formula, space group, system, functional, result, observed
(110)-oriented chalcopyrite CuAlS2 surface, -, thickness t = 5.7 Å, PBE, surface energy per unit area 0.46 J m-2, -
Ba2SnPbO6, I4/m, -, rVV10, computed minimum direct band gap 0.347 eV, -
rhombohedral Ba3Sr2Al9, R3m, -, PBE, calculated density 3.631 g/cm^3; average nearest-neighbour interatomic distance 3.031 Å; unit-cell parameter a 5.993 Å; unit cell dimension c 36.61 Å; average distance between Sr and its 14 nearest neighbours 3.702 Å; average distance between Ba and its 14 nearest neighbours 3.574 Å, -
body-centered cubic Ba, -, -, PBE, B0 19 GPa, bulk modulus = 10.3 GPa (bcc)
CuInAl, -, "(110)-oriented film, ~9 Å thick, outermost In replaced by Tl", r²SCAN+D3(BJ), vacuum work function 4.32 eV, -
(001)-oriented tetragonal WNbSi4 surface, I4_1/amd, thickness t = 12.0 Å, PET-MAD-S 1.6 (machine-learned potential), surface energy per unit area 2.07 J m-2, -
(110)-oriented cubic CaB6 surface, Pm-3m, thickness t = 8.8 Å, HSE06, vacuum work function 5.07 eV, CaB6 (Pm-3m): work function = 2.86 eV (thermionic emission)
(010)-oriented orthorhombic Ba3P4 surface, Fdd2, thickness t = 9.2 Å, HSE06@PBE, computed minimum direct band gap 1.219 eV, -